According to DFT (r2SCAN), MnP-type NiSi(010) with one Ta adatom per surface cell (cell cross-section parallel to the surface: 114 Å²) has a d(Ni–Ta), mean over bonds between added atoms and substrate of 2.70 Å and a d(Si–Ta), mean over bonds between added atoms and substrate of 2.51 Å.